MnTiSi (P6̄2m) by r²SCAN -> interband ε_2 at 3 eV 15, interband ε_2 at 5 eV 7.7
Zn₃TcZr₄ (P4/mmm) by r²SCAN -> interband ε_2 at 3 eV 18, interband ε_2 at 5 eV 8.9
RhCo₃Zr₄ (R3̄m) by r²SCAN -> interband ε_2 at 0.5 eV 56, interband ε_2 at 0.75 eV 30, interband ε_2 at 1 eV 24, interband ε_2 at 1.25 eV 17, interband ε_2 at 1.5 eV 15, interband ε_2 at 2 eV 18
Zn₅NiHf (P4/mmm) by r²SCAN -> interband ε_2 at 0.5 eV 53, interband ε_2 at 0.75 eV 42, interband ε_2 at 1 eV 29, interband ε_2 at 1.25 eV 24, interband ε_2 at 1.5 eV 22, interband ε_2 at 2 eV 13
SnGa₆Zn₂ (C2/m) by r²SCAN -> interband ε_2 at 3 eV 10, interband ε_2 at 5 eV 2.4
In₈Ir₄Sr (I4/mmm) by r²SCAN -> interband ε_2 at 3 eV 9.5, interband ε_2 at 5 eV 11
AlZnCa₂ (Fm3̄m) by r²SCAN -> interband ε_2 at 3 eV 6.6, interband ε_2 at 5 eV 4.0
Ag₃Pd₄Sc (I4/mmm) by r²SCAN -> interband ε_2 at 0.5 eV 49, interband ε_2 at 0.75 eV 69, interband ε_2 at 1 eV 32, interband ε_2 at 1.25 eV 22, interband ε_2 at 1.5 eV 24, interband ε_2 at 2 eV 23